First-principles data

compound & space group & system & theory & average volume per atom [Å³/atom] \\
\hline
tetragonal Cu4Sn & I4/m, tetragonal & - & MACE-MPA-0 (machine-learned potential) & 13.9 \\
trigonal AsB6P2Sb3 & P3m1, trigonal & under biaxial strain of -0.8% in the (10-10) plane & DFT (r2SCAN) & 15.0 \\